Crystal, System, Method, Remark, Result
*SiH₂Cl₂ → *SiHCl₂ + *H on TaSi₂(101̄2) (Si-terminated), -, rev-vdW-DF2, not checked against measurements, "reaction energy E_rxn, non-interacting separate adsorbates -0.35 eV"
"In-Ga-Zn oxide (amorphous, 3:1:2 metal atomic ratio)", "Ga atom (bonded to 4 O; 2.88 Å from the defect) at interstitial H (charge +1; as a hydroxyl; nearest metals Zn at 2.3 Å, Ga at 2.4 Å, Zn at 2.7 Å, In at 2.8 Å and Ga at 2.9 Å)", r2SCAN, "such values missed their lab check; a learned potential made the glass; the sign means little, as η is near 1", ⁷¹Ga QCC (C_Q) 12.1 MHz; EFG asymmetry parameter η 0.96